1. ilmenite-type ZnTiO3 (R-3), Se substituting for Zn, 1 in 8: DD-r2SCANH (remark: doubtful) calculated widest gap near the Fermi level 2.833 eV; vs experimental value: undoped ZnTiO3 (R-3): band gap = 3.1 eV
2. Gd$_{3}$CuO$_{6}$ (#2): DFT-r2SCAN bulk modulus 138 GPa
3. C15 TiCo2 (Fd-3m), Mg substituting for Ti, 1 in 8: TPSS density of states within about 0.4 eV of the Fermi level 1.386 states/eV per atom
4. Sn$_{2}$Ge$_{5}$C (#6): DFT-r2SCAN volume 22.6 Å³/atom
5. Zr$_{8}$CuNiGa$_{2}$ (#89): DFT-HSE06 energy of formation -0.31 eV/atom
6. MoPtNi2 (I4/mmm): DFT-HSE06 (remark: doubtful: it includes the strain energy of another functional's geometry) energy of formation -0.04 eV/atom
7. NbAlC (#129), (110) surface, 11.1 Å film: DFT-HSE06 density of states within about 0.2 eV of the Fermi level 0.365 states/eV per atom
8. KTlCl$_{2}$ (#160), (11$\bar{2}$0) surface, 6.5 Å film: DFT-PBEsol ionization energy 5.56 eV
9. Ga$_{2}$AlB$_{2}$P$_{5}$ (#8): DFT-PBEsol lowest optical phonon at the zone centre (negative if imaginary) 90.10 cm⁻¹
10. Zr$_{3}$CoPtNiAl$_{3}$ (#143), neutral oxygen at an interstitial site (O$_{i}$), 27-atom cell: DFT-HSE06 density of states within about 0.4 eV of the Fermi level 0.320 states/eV per atom
11. Sc$_{8}$C$_{3}$O (#166), tungsten substitutional on scandium (W$_{Sc}$) (next to 3 C), 1 in 16: DFT-r2SCAN lattice constant a 6.537 Å, lattice constant c 16.00 Å, mean distance from the doped site to its 3 nearest neighbours 2.054 Å, change in volume per atom -3.084 %
12. Ti2CrCo (P4/mmm), (110) surface, 10.4 Å film: DFT-PBEsol density of states within about 0.2 eV of the Fermi level 0.990 states/eV per atom, spin polarisation near the Fermi level -21.75 %, largest spin moment on one atom 2.126 μB